Simulation summary

Q: What does r2SCAN-L give for IrLaMgGe2 [No. 119]?
A: The density of states N(E) averaged over approximately EF ± 0.2 eV is 0.450 states/eV per atom.

Q: What does r2SCAN+rVV10 give for Mo2TaN [No. 12] (fixed TaV2N cell)?
A: The density of states N(E) averaged over approximately EF ± 0.2 eV is 0.467 states/eV per atom and the average Fermi velocity is 5.890 10⁵ m/s.

Task: estimate the r2SCAN+SOC result for CuPdLa2 [No. 225].
Answer: density of states N(E) averaged over approximately EF ± 0.2 eV 0.865 states/eV per atom

Q: What does r2SCAN+SOC give for V6WSi [Pm-3]?
A: The density of states N(E) averaged over approximately EF ± 0.2 eV is 0.754 states/eV per atom.

Q: What does revTPSS give for BaFe2C2 [I4/mmm] (-3% biaxial strain in the (001) plane)?
A: The density of states N(E) averaged over approximately EF ± 0.2 eV is 0.896 states/eV per atom.

Q: What does HSE06 give for Cu2In2AuSb [No. 166]?
A: The density of states N(E) averaged over approximately EF ± 0.2 eV is 0.270 states/eV per atom.

Task: estimate the r²SCAN result for ScHfZnIn [P4mm].
Answer: density of states N(E) averaged over approximately EF ± 0.2 eV 0.655 states/eV per atom, average Fermi velocity 2.606 10⁵ m/s, polarization-averaged intraband plasma energy 2.790 eV, bare in-plane plasma frequency ωp,ab 3.046 eV, intraband plasma frequency ωp (E ∥ c) 2.187 eV and (ρλ)_avg over directions 20.15 10⁻¹⁶ Ω m²

Task: estimate the r²SCAN result for Cu4RbS3 [No. 123] (remark: doubtful: the average over energy may be far from the value at the Fermi level itself, and can even change the other way).
Answer: density of states N(E) averaged over approximately EF ± 0.2 eV 0.521 states/eV per atom